At the HSE06 on r²SCAN geometries level, an O atom (bonded to 2 In, 1 Ga and 1 Zn; 2.93 Å from the defect) at interstitial H (charge -1; as a hydroxyl; nearest metals Zn at 2.3 Å, Zn at 2.5 Å, In at 2.6 Å, In at 2.6 Å and Ga at 3.0 Å) in InGaZnO4 (amorphous, quench rate = 3 K/ps) (remark: such values missed their lab check; a learned potential made the glass; it may ionize in a larger cell; metals trap two of the electrons, and in HSE06 such forms are almost never as stable as charge +1) shows a ¹⁷O QCC (C_Q) of 1.10 MHz.